DFT results

NaGeNO (Pca2₁, no. 29), +1.5% shear, axes [001] and [010]; PBEsol; m_e*: 0.33 m0
Cs₂PbF₆ (Fm3̄m, no. 225), at p = 1 GPa; PBE; m_e*: 1.12 m0
CsScMo₂O₈ (P3̄m1, no. 164), uniaxial strain ∥ [11̄00]: +1%; PBE; m_e*: 1.18 m0
NaBa2LaTi4O12 (P-42m), on the lattice of NaPb2LaTi4O12; r2SCAN (remark: doubtful); m_e*: 0.63 m0
La₃Si₂N₃O₄ (Immm, no. 71), ε_biax = +2.25% in the (001) plane; vdW-DF-cx; m_e*: 0.53 m0
SiO2 (Cc), -3.6% uniaxial strain along [010]; PBEsol; m_e*: 0.54 m0; vs measured: SiO2 (amorphous): electron mass = 0.5 m_e (film, tunnelling effective mass, thermally grown thin oxide, Fowler-Nordheim tunnelling)
ZrSiO₄ (P321, no. 150); PBE; m_e*: 0.72 m0
NiH2O2, sheet; PBEsol; m_e*: 0.71 m0
MoSeTe (P6₃mc, no. 186); LAK; m_e*: 0.49 m0
CsAuAgCl₃ (Ama2, no. 40); PBE+D4; m_e*: 0.83 m0
InS, sheet, +1.6% uniaxial strain in its plane, at right angles to a shortest lattice vector; r2SCAN; m_e*: 0.25 m0
Li₂AuCl₃ (P3̄m1, no. 164); PBEsol; m_e*: 0.46 m0